Benchmark for α-Ga2O3 (R-3c)

Density
- expt.: 6.4762 g/cm³ (α (corundum), 297 K, X-ray density)
- expt.: 6.44 g/cm³ (alpha)
- expt.: 6.4666 g/cm³ (α, corundum)
- expt.: 6.48 g/cm³ (α, 293 K)
- calculated, r²SCAN: 6.46 g/cm³
- calculated, PBE0: 6.47 g/cm³
- calculated, B3LYP: 6.3 g/cm³
- calculated, PBE: 6.16 g/cm³
- calculated, r2SCAN+rVV10: 6.5 g/cm³
- calculated, PBEsol: 6.396 g/cm³
- calculated, r2SCANh: 6.52 g/cm³
- calculated, r2SCAN+U: 6.46 g/cm³
- calculated, HSE06: 6.47 g/cm³
- calculated, LDA: 6.574 g/cm³

Lattice constant a
- expt.: 4.982 Å (corundum)
- expt.: 4.979 Å (α (corundum type), 297 K, X-ray diffraction)
- calculated, PBE: 5.066 Å
- calculated, HSE06: 4.981 Å
- calculated, PBEsol: 5.006 Å
- calculated, LDA: 4.961 Å
- calculated, r²SCAN: 4.998 Å